Calculated properties

optB88-vdW gives a neutral Pb-on-Bi antisite in PbBi2S4 (R-3m) (28-atom cell, from the pure elements) (remark: doubtful: it includes the strain energy of another functional's geometry) a defect formation energy of 0.32 eV.

GGA-PBEsol gives a neutral vacant zinc site in Y4Au3Zn (P4/mmm) (32-atom supercell, referenced to the pure elements) a defect formation energy of 1.30 eV.